Simulation summary

Compound, System, Functional, Remark, Formation energy at the most stable site in charge state -1 (hydride only at charge -1) [eV]
hydrogen interstitial in low-density a-InGaZnO4 with a density of 5.53 g cm⁻³, "168-atom sample no. 4, Fermi level at the conduction band minimum, against ½H2", HSE06 (relaxed in HSE06), a learned potential made the glass; not checked against measurements, 0.41